First-principles data

| Compound | Space group | Case | Theory | Result |
|---|---|---|---|---|
| Al2CuO4 spinel | - | Cl replacing O (Cl(O)), Cl doping level: 3.12% | r²SCAN | a-axis length 8.133 angstrom; doped-site bond distance d_avg, averaged over the 4 nearest neighbours 2.335 angstrom; relative change in mean atomic volume 2.188 % |
| Sn2Pb4STe5 | P3m1, #156 | I replacing Te (I(Te)) (site 3 of 5), 1-in-20 replacement | r²SCAN | a-axis length 4.538 angstrom; unit-cell parameter c 22.27 angstrom; doped-site bond distance d_avg, averaged over the 6 nearest neighbours 3.424 angstrom; relative change in mean atomic volume 0.528 % |
| rutile WO2 | P42/mnm | - | r²SCAN | a-axis length 4.966 angstrom; unit-cell parameter c 2.673 angstrom |
| Ga3In4N7 | Cm, #8 | - | r²SCAN | a-axis length 5.853 angstrom; lattice parameter b 3.380 angstrom; unit-cell parameter c 19.58 angstrom |